Calculated properties

crystal	space group	system	functional	remark	result
(010)-oriented Ti$_{5}$WGe$_{2}$Si$_{2}$ surface	Cmmm	4.4 Å thick film	PET-OMat-S (machine-learned potential)	-	surface energy 1.17 J m-2
HfNbN$_{2}$	P$\bar{6}$m2	substitutional P impurity at the N site (next to 3 Hf and 3 Nb), 1 in every 24 substituted	r²SCAN	-	lattice parameter a 3.076 Å; lattice constant c 16.64 Å; average bond length at the dopant site (6 nearest neighbors) 2.378 Å; ΔV$_{atom}$/V$_{atom}$ 2.151 %
ScGa$_{3}$Al$_{3}$N$_{7}$	Cm	neutral H at an interstitial site, 42-atom simulation cell, with respect to the elemental phases	PET-OMat-S+D3(BJ) (machine-learned potential)	-	ΔE$_{f}$ 0.64 eV
ordered CdS$_{0.2}$Se$_{0.8}$	I$\bar{4}$	neutral interstitial Se, 30-atom simulation cell, with respect to the elemental phases	HSE	doubtful: it includes the strain energy of another functional's geometry	ΔE$_{f}$ 1.70 eV
TiMo$_{2}$	-	(110) thin film, roughly 11 Å in thickness, outermost Ti sites occupied by Al	HSE	-	electron work function 4.49 eV
MgBeSe2	P3m1	(11-20) surface, 11.6 Å film	LDA	-	ionization potential 5.95 eV
Pb$_{7}$S$_{2}$Se$_{3}$Te$_{2}$	P$\bar{1}$	substitutional Br impurity at the Se site (site 1 of 2), 1 in every 6 substituted	HSE	-	energy of substitution 0.19 eV
BaIrGa$_{2}$	P6$_{3}$/mmc	neutral Ba vacancy, 32-atom simulation cell, with respect to the elemental phases	r²SCAN	-	ΔE$_{f}$ 2.54 eV